Simulation summary

crystal; space group; case; functional; remark; specific surface energy [J/m^2]
PdNa2H6 (111); Fm-3m; thickness t = 4.2 Å; HSE12s; doubtful: it includes the strain energy of another functional's geometry; 0.17
Pt5V4Ti (110); P4/mmm; thickness t = 3.8 Å; SevenNet-l3i5 (machine-learned potential); -; 1.89
CdPb4S3Se2 (11-20); R3m; thickness t = 8.3 Å; r2SCAN meta-GGA; -; 0.26
Ra2Si; Fm-3m; (110) surface, 11.4 Å film; r2SCAN meta-GGA; -; 0.44
InCuAg3 (100); Pnma; thickness t = 7.0 Å; GGA-PBEsol; -; 1.19
Ga2FeY8 (110); C2/m; thickness t = 14.3 Å; GGA-PBEsol; -; 1.07
LiCsCl2 (001); P4/nmm; thickness t = 9.4 Å; DFT-LDA; doubtful: it includes the strain energy of another functional's geometry; 0.13
PdRb2SSe (100); Cmc2_1; thickness t = 3.7 Å; HSE06 hybrid DFT; -; 0.43
AgLaOSe (100); P4/nmm; thickness t = 10.2 Å; DFT-LDA; doubtful: it includes the strain energy of another functional's geometry; 0.97
La2AlSi; P21/m; (110) surface, 10.0 Å film; r2SCAN meta-GGA; -; 1.11
NbScSi (100); P4/nmm; thickness t = 3.8 Å; r2SCAN meta-GGA; -; 1.89
BaCaNi4Ge2; P-6m2; (11-20) surface, 10.2 Å film; r2SCAN+rVV10; doubtful: it includes the strain energy of another functional's geometry; 1.35